Computed values

## free-standing (-111) slab of monoclinic (P21/c) HfO2 with 5 cation layers, surface loading of 3 HCl for every 44 Å² of each face
one-shot HSE06 on r2SCAN+rVV10 orbitals and geometries results
remark: not checked against measurements; sensitive to the arrangement of H
ionisation energy change ΔIE from the bare film (bulk band-edge reference, two-face average): 1.42 eV